Computed values

MnFe₄Ga (101̄) (P1̄); r2SCAN meta-GGA; surface energy 1.92 J/m2
As₄S₅ (102̄) (P2₁/m); r2SCAN+rVV10; surface energy 0.18 J/m2
Li8TiO6 (P63cm), (10-10) surface; r2SCAN meta-GGA; surface energy 0.78 J/m2
P4O7Se (P-1), (101) surface; r2SCAN+D4; surface energy 0.13 J/m2
AgGa2Te3I (Cm), (20-1) surface; r2SCAN meta-GGA (remark: may be polar); surface energy 0.29 J/m2
Li₂PtGa (331) (F4̄3m); r2SCAN meta-GGA; surface energy 0.96 J/m2
akimotoite (MgSiO₃), (112̄3)-oriented surface; r2SCAN meta-GGA; surface energy 1.26 J/m2
CaIF (001) (P4/nmm); r2SCAN meta-GGA; surface energy 0.03 J/m2
Dy₂PdGe (112̄) (P2₁/m); r2SCAN meta-GGA; surface energy 1.09 J/m2
V₃Ru₄Si (0001) (R3̄m); r2SCAN meta-GGA; surface energy 2.53 J/m2
stannite Cu₂BeSnS₄ (112); r2SCAN meta-GGA (remark: may be polar); surface energy 0.51 J/m2
cotunnite-type SrH₂ (102) (Pnma); r2SCAN meta-GGA; surface energy 0.51 J/m2
Na₂Mg(SO₄)₂ (011̄3) (P3̄); r2SCAN meta-GGA; surface energy 0.37 J/m2
CuSbSe (100) (Pnma); r2SCAN+rVV10; surface energy 0.50 J/m2
BaMnF₆ (112̄0) (R3̄m); r2SCAN+U; surface energy 0.30 J/m2
Ti₃MoGa₂ (010) (Cmmm); r2SCAN meta-GGA; surface energy 1.72 J/m2